{"formula": "Nb2MoRu4Ag", "sg": "P4/mmm", "xc": "r2SCAN meta-GGA", "remark": "doubtful", "lattice parameter c [Å]": 6.417}
{"formula": "ε-Ti2N", "sg": "P42/mnm", "case": "+1.2% biaxial strain in the (100) plane", "xc": "r2SCAN meta-GGA", "lattice parameter c [Å]": 3.059, "mass density [g/cm³]": 4.890, "⟨dNN⟩ [Å]": 2.076, "shortest N nearest-neighbour distance [Å]": 2.076, "maximum first-shell N–neighbour separation r_max [Å]": 2.085, "out-of-plane strain normal to (100) [%]": -1.143, "expt.": "unstrained Ti2N (P42/mnm): density = 4.913 g/cm³ (X-ray density); unstrained Ti2N (anti-rutile type, P42/mnm): a = 4.943, c = 3.036 Å (298 K)"}
{"formula": "Au2CuGa4", "sg": "C2/m", "case": "at 1 GPa", "xc": "DFT (PBEsol)", "remark": "doubtful", "lattice parameter c [Å]": 5.572, "mass density [g/cm³]": 10.29}
{"formula": "La2Au3Al4Ge", "sg": "P-4m2", "case": "-3% uniaxial strain along [100]", "xc": "r2SCAN meta-GGA", "lattice parameter c [Å]": 10.53, "mass density [g/cm³]": 8.515, "⟨dNN⟩ [Å]": 2.706, "shortest Au nearest-neighbour distance [Å]": 2.505, "maximum first-shell Au–neighbour separation r_max [Å]": 2.620, "avg. transverse strain εT [%]": 0.988}
{"formula": "La2MnZnAs2S2", "sg": "P-4m2", "case": "+1% biaxial strain in the (100) plane", "xc": "DFT (PBEsol)", "lattice parameter c [Å]": 9.029, "mass density [g/cm³]": 5.718, "⟨dNN⟩ [Å]": 2.655, "shortest La nearest-neighbour distance [Å]": 2.742, "maximum first-shell La–neighbour separation r_max [Å]": 2.746, "out-of-plane strain normal to (100) [%]": -0.969}
{"formula": "Ti2TaVN2", "sg": "P4mm", "case": "-0.5% biaxial strain in the (100) plane", "xc": "r2SCAN meta-GGA", "lattice parameter c [Å]": 7.436, "mass density [g/cm³]": 8.290, "⟨dNN⟩ [Å]": 2.006, "shortest Ta nearest-neighbour distance [Å]": 2.085, "maximum first-shell Ta–neighbour separation r_max [Å]": 2.085, "out-of-plane strain normal to (100) [%]": 0.462}
{"formula": "Ca3NiMnO6", "sg": "R-3c", "case": "-3.6% biaxial strain in the (11-20) plane", "xc": "r2SCAN meta-GGA", "remark": "not the ground state", "lattice parameter c [Å]": 10.13, "mass density [g/cm³]": 4.550, "⟨dNN⟩ [Å]": 2.017, "shortest Ni nearest-neighbour distance [Å]": 2.056, "maximum first-shell Ni–neighbour separation r_max [Å]": 2.098, "out-of-plane strain normal to (11-20) [%]": 2.584, "expt.": "unstrained Ca3NiMnO6 (K4CdCl6 type, R-3c): a = 9.096, c = 10.567 Å"}
{"formula": "TeP2O6F2", "sg": "P-3", "case": "+2% biaxial strain in the (0001) plane", "xc": "HSE06+D3", "remark": "doubtful: two programs disagree under rev-vdW-DF2", "lattice parameter c [Å]": 6.623}
{"formula": "Cs2CuAuCl2Br4", "sg": "I4/mmm", "case": "-2% uniaxial strain along [100]", "xc": "HSE06 hybrid DFT", "lattice parameter c [Å]": 11.23, "mass density [g/cm³]": 4.562, "⟨dNN⟩ [Å]": 2.641, "shortest Br nearest-neighbour distance [Å]": 2.458, "maximum first-shell Br–neighbour separation r_max [Å]": 2.994, "avg. transverse strain εT [%]": 0.692}
{"formula": "niobium monosulfide (NbS)", "sg": "P-6m2", "case": "-2% biaxial strain in the (10-10) plane", "xc": "r2SCAN meta-GGA", "lattice parameter c [Å]": 3.247, "mass density [g/cm³]": 6.799, "⟨dNN⟩ [Å]": 2.496, "shortest Nb nearest-neighbour distance [Å]": 2.496, "maximum first-shell Nb–neighbour separation r_max [Å]": 2.511, "out-of-plane strain normal to (10-10) [%]": 1.664, "expt.": "unstrained NbS (WC type, P-6m2): a = 3.32, c = 3.23 Å (S-poor, in equilibrium with Nb, X-ray powder diffraction)"}
{"formula": "Ta5CN4", "sg": "R-3m", "xc": "r2SCAN meta-GGA", "remark": "doubtful: two programs disagree under PBEsol", "lattice parameter c [Å]": 38.23}
{"formula": "rhombohedral KO3I", "sg": "R3m", "xc": "r2SCAN meta-GGA", "remark": "doubtful", "lattice parameter c [Å]": 7.860, "⟨dNN⟩ [Å]": 2.044}
{"formula": "BaMnAs", "sg": "P4/nmm", "case": "at 4.5 GPa", "xc": "DFT (PBEsol)", "remark": "doubtful", "lattice parameter c [Å]": 8.350}
{"formula": "Y2Hg2In", "sg": "P4/mbm", "case": "-3% biaxial strain in the (100) plane", "xc": "r2SCAN meta-GGA", "lattice parameter c [Å]": 3.936, "mass density [g/cm³]": 9.277, "⟨dNN⟩ [Å]": 2.956, "shortest In nearest-neighbour distance [Å]": 3.012, "maximum first-shell In–neighbour separation r_max [Å]": 3.234, "out-of-plane strain normal to (100) [%]": 3.785}
{"formula": "LiAlSe2", "sg": "Fdd2", "xc": "HSE06 hybrid DFT", "lattice parameter c [Å]": 10.76, "mass density [g/cm³]": 3.443, "⟨dNN⟩ [Å]": 2.433}
{"formula": "HfZr4Zn", "sg": "P4/mmm", "case": "-1.5% biaxial strain in the (100) plane", "xc": "r2SCAN meta-GGA", "lattice parameter c [Å]": 12.32, "mass density [g/cm³]": 7.911, "⟨dNN⟩ [Å]": 3.021, "shortest Zn nearest-neighbour distance [Å]": 2.890, "maximum first-shell Zn–neighbour separation r_max [Å]": 3.270, "out-of-plane strain normal to (100) [%]": 1.525}
{"formula": "Ca3Ag2Ga", "sg": "P4/mmm", "case": "+1% biaxial strain in the (100) plane", "xc": "r2SCAN meta-GGA", "lattice parameter c [Å]": 11.48, "mass density [g/cm³]": 4.470, "⟨dNN⟩ [Å]": 3.194, "shortest Ag nearest-neighbour distance [Å]": 3.204, "maximum first-shell Ag–neighbour separation r_max [Å]": 3.206, "out-of-plane strain normal to (100) [%]": -0.571}
{"formula": "Sn2GePb", "sg": "P-6m2", "case": "+0.8% biaxial strain in the (10-10) plane", "xc": "r2SCAN meta-GGA", "lattice parameter c [Å]": 15.19, "mass density [g/cm³]": 6.342, "⟨dNN⟩ [Å]": 2.729, "shortest Pb nearest-neighbour distance [Å]": 2.863, "maximum first-shell Pb–neighbour separation r_max [Å]": 2.998, "out-of-plane strain normal to (10-10) [%]": -0.581}
{"formula": "ScCuS2O8", "sg": "C2/m", "xc": "r2SCAN meta-GGA", "remark": "doubtful: two programs disagree under PBEsol", "lattice parameter c [Å]": 7.541}
{"formula": "CS2", "sg": "Cmce", "case": "at 3 GPa", "xc": "r2SCAN+D3(BJ)", "remark": "doubtful", "lattice parameter c [Å]": 8.603}
{"formula": "Co3CuIn4", "sg": "P3m1", "xc": "r2SCAN+rVV10", "remark": "doubtful", "lattice parameter c [Å]": 17.43}
{"formula": "KSmSe2", "sg": "R-3m", "case": "-2% uniaxial strain along [11-20]", "xc": "DFT (PBEsol)", "lattice parameter c [Å]": 22.60, "mass density [g/cm³]": 4.910, "⟨dNN⟩ [Å]": 3.000, "shortest K nearest-neighbour distance [Å]": 3.290, "maximum first-shell K–neighbour separation r_max [Å]": 3.304, "avg. transverse strain εT [%]": 0.632}
{"formula": "GaSnBi", "sg": "I4mm", "case": "+0.5% biaxial strain in the (100) plane", "xc": "r2SCAN meta-GGA", "lattice parameter c [Å]": 12.25, "mass density [g/cm³]": 8.495, "⟨dNN⟩ [Å]": 3.062, "shortest Bi nearest-neighbour distance [Å]": 3.150, "maximum first-shell Bi–neighbour separation r_max [Å]": 3.598, "out-of-plane strain normal to (100) [%]": -0.553}
{"formula": "titanium diselenide (TiSe2)", "sg": "R3m", "case": "at 0.5 GPa", "xc": "r2SCAN+D3(BJ)", "remark": "doubtful", "lattice parameter c [Å]": 18.68}
{"formula": "Hf4WN4", "sg": "I4/m", "case": "+1.2% biaxial strain in the (100) plane", "xc": "r2SCAN meta-GGA", "lattice parameter c [Å]": 4.564, "mass density [g/cm³]": 14.21, "⟨dNN⟩ [Å]": 2.192, "shortest W nearest-neighbour distance [Å]": 2.220, "maximum first-shell W–neighbour separation r_max [Å]": 2.258, "out-of-plane strain normal to (100) [%]": -0.735}
{"formula": "carbon dioxide (CO2)", "sg": "P42/mnm", "case": "at 1 GPa", "xc": "HSE06+D3", "lattice parameter c [Å]": 4.690, "mass density [g/cm³]": 1.777, "⟨dNN⟩ [Å]": 1.161, "shortest C nearest-neighbour distance [Å]": 1.161, "maximum first-shell C–neighbour separation r_max [Å]": 1.161, "expt.": "CO2 (solid, Pa-3) at ambient pressure: density = 1.6 g/cm³"}
{"formula": "Sn4PbSe5", "sg": "I4/m", "case": "-1.2% uniaxial strain along [100]", "xc": "r2SCAN meta-GGA", "lattice parameter c [Å]": 6.056, "mass density [g/cm³]": 6.488, "⟨dNN⟩ [Å]": 2.982, "shortest Sn nearest-neighbour distance [Å]": 2.961, "maximum first-shell Sn–neighbour separation r_max [Å]": 3.034, "avg. transverse strain εT [%]": 0.247}
{"formula": "K3In2Br5", "sg": "I4/mmm", "case": "-2.4% biaxial strain in the (100) plane", "xc": "r2SCAN meta-GGA", "lattice parameter c [Å]": 32.28, "mass density [g/cm³]": 3.516, "⟨dNN⟩ [Å]": 3.222, "shortest In nearest-neighbour distance [Å]": 3.228, "maximum first-shell In–neighbour separation r_max [Å]": 3.306, "out-of-plane strain normal to (100) [%]": 2.293}
{"formula": "VNb5Sn2", "sg": "P-4m2", "case": "-0.8% biaxial strain in the (100) plane", "xc": "r2SCAN meta-GGA", "lattice parameter c [Å]": 5.224, "mass density [g/cm³]": 8.643}
{"formula": "MgAu5Ag2", "sg": "I4/mmm", "case": "+0.75% biaxial strain in the (100) plane", "xc": "r2SCAN meta-GGA", "lattice parameter c [Å]": 16.82, "mass density [g/cm³]": 14.62, "⟨dNN⟩ [Å]": 2.876, "shortest Ag nearest-neighbour distance [Å]": 2.877, "maximum first-shell Ag–neighbour separation r_max [Å]": 2.982, "out-of-plane strain normal to (100) [%]": -1.097}
{"formula": "PoSe2", "sg": "R-3m", "case": "+1% uniaxial strain along [1-100]", "xc": "r2SCAN+rVV10", "lattice parameter c [Å]": 37.18, "mass density [g/cm³]": 6.855, "⟨dNN⟩ [Å]": 2.887, "shortest Se nearest-neighbour distance [Å]": 2.886, "maximum first-shell Se–neighbour separation r_max [Å]": 2.893, "avg. transverse strain εT [%]": -0.267}
{"formula": "B7N5P2", "sg": "R3m", "case": "+1.5% biaxial strain in the (11-20) plane", "xc": "r2SCAN meta-GGA", "lattice parameter c [Å]": 48.60, "mass density [g/cm³]": 3.233, "⟨dNN⟩ [Å]": 1.622, "shortest N nearest-neighbour distance [Å]": 1.571, "maximum first-shell N–neighbour separation r_max [Å]": 1.702, "out-of-plane strain normal to (11-20) [%]": -0.538}